First-principles data

- water-solvated [PdCl(OH)(H2O)2] complex, square planar, singlet: ωB97M-V/SMD//B3LYP-D4 with 12 explicit outer waters total charge on the outer waters from IAO population analysis 0.05 e
- [Ag(C2H3N3)(H2O)2]+ in aqueous media, T-shaped, singlet, ligand bound by 1 ring N, protonated at ring N; ligand, in any protonation state: 1,2,4-triazole: ωB97M-V/SMD//B3LYP-D4 with 12 explicit outer waters total charge on the outer waters from IAO population analysis 0.14 e
- [Al(C2H3O2)2(H2O)4]+ in aqueous media, octahedral, singlet, ligand bound by 2 carboxyl O; ligand, in any protonation state: acetate: ωB97M-V/SMD//B3LYP-D4 with 12 explicit outer waters total charge on the outer waters from IAO population analysis 0.37 e
- water-solvated [NbF5(H2O)2] complex, pentagonal bipyramidal, singlet: ωB97M-V/SMD//B3LYP-D4 with 12 explicit outer waters total charge on the outer waters from IAO population analysis 0.31 e
- [CrO2Cl2(OH)]- in aqueous media, trigonal bipyramidal, singlet: ωB97M-V/SMD//B3LYP-D4 with 12 explicit outer waters (remark: a species often fell apart among outer waters) total charge on the outer waters from IAO population analysis -0.07 e
- aqueous [B(C6H4O2)(OH)2]⁻, tetrahedral, singlet, ligand bound by 2 phenolic O; ligand, in any protonation state: catecholate: ωB97M-V/SMD//B3LYP-D4 with 12 explicit outer waters total charge on the outer waters from IAO population analysis -0.23 e
- Ga(C3H4N2)2(H2O)4³⁺ (aq), octahedral, singlet, ligand bound by 2 ring N, protonated at ring N ×2; ligand, in any protonation state: pyrazole: ωB97M-V/SMD//B3LYP-D4 with 12 explicit outer waters total charge on the outer waters from IAO population analysis 0.75 e
- aqueous [Ce(NO3)(OH)(H2O)6]⁺, tricapped trigonal prismatic, doublet, ligand bound by 2 O; ligand, in any protonation state: nitrate: ωB97M-V/SMD//B3LYP-D4 with 12 explicit outer waters total charge on the outer waters from IAO population analysis 0.16 e
- aqueous [Ca(C6H5O7)(H2O)5]⁻, dodecahedral, singlet, ligand bound by 1 alcohol OH and 2 carboxyl O, protonated at coordinated alcohol O; ligand, in any protonation state: citrate: ωB97M-V/SMD//B3LYP-D4 with 12 explicit outer waters total charge on the outer waters from IAO population analysis -0.18 e
- [FeF4(H2O)2]2− in water, octahedral, quintet: ωB97M-V/SMD//B3LYP-D4 with 12 explicit outer waters (remark: a structure keeps a stray imaginary mode) total charge on the outer waters from IAO population analysis -0.49 e
- dication [Al(C6H4NO2)(H2O)4]²⁺ in water, octahedral, singlet, ligand bound by 1 carboxyl O and 1 ring N; ligand, in any protonation state: picolinate: ωB97M-V/SMD//B3LYP-D4 with 12 explicit outer waters total charge on the outer waters from IAO population analysis 0.63 e
- water-solvated [Sb(NH2OH)(OH)3] complex, seesaw, singlet, ligand bound by 1 amine N, protonated at O on N; ligand, in any protonation state: hydroxylamine: ωB97M-V/SMD//B3LYP-D4 with 12 explicit outer waters total charge on the outer waters from IAO population analysis -0.19 e
- [Hf(C3H2O4)(OH)4]2− in water, octahedral, singlet, ligand bound by 2 carboxyl O; ligand, in any protonation state: malonate: ωB97M-V/SMD//B3LYP-D4 with 12 explicit outer waters total charge on the outer waters from IAO population analysis -0.66 e
- [MoO2(C2O4)(OH)(H2O)]- in aqueous media, octahedral, singlet, ligand bound by 2 carboxyl O; ligand, in any protonation state: oxalate: ωB97M-V/SMD//B3LYP-D4 with 12 explicit outer waters total charge on the outer waters from IAO population analysis -0.09 e
- aqueous [FeBr(H2O)5]²⁺, octahedral, sextet: ωB97M-V/SMD//B3LYP-D4 with 12 explicit outer waters total charge on the outer waters from IAO population analysis 0.83 e
- [Pb(NH2OH)(OH)(H2O)2]+ in aqueous media, seesaw, singlet, ligand bound by 1 amine N, protonated at O on N; ligand, in any protonation state: hydroxylamine: ωB97M-V/SMD//B3LYP-D4 with 12 explicit outer waters total charge on the outer waters from IAO population analysis 0.14 e